First-principles data

| compound | case | functional | remark | Ir 4f7/2 core-level binding energy (CLBE, Fermi-level reference, aligned to one measured peak) [eV] | Ir 4f7/2 core-level shift with respect to the substrate line [eV] |
|---|---|---|---|---|---|
| bare (111)-oriented iridium surface | surface Ir atom (bonded to H and 9 Ir, and to Si of the adsorbate; 0.2 Å above the adsorbate-free surface's top heavy atom; one of 2 alike) beside reacted SiH3 (split into SiH (on Ir) and 2 × H (on Ir)), adsorbed at an areal density of 0.98/nm² | PBEsol ΔSCF on r²SCAN+rVV10 geometries | its lab check passed, but had no case like this; other products may be lower | 60.71 | -0.10 |